Simulation summary

| formula | symmetry | system | method | remark | binding energy to the dislocation (positive if they attract, charge +1) [eV] |
|---|---|---|---|---|---|
| SiC | F-43m | Nb on Si's site at the Si core of the 30° Shockley partial, Burgers vector 1/6⟨112⟩, line along ⟨110⟩, glide plane (111), core structure: glide set, with its core atoms paired along the line, one defect per 12.3 Å of line | dielectric-dependent r2SCAN hybrid on r2SCAN geometries | the same calculation in r2SCAN missed its lab check in Si | 0.75 |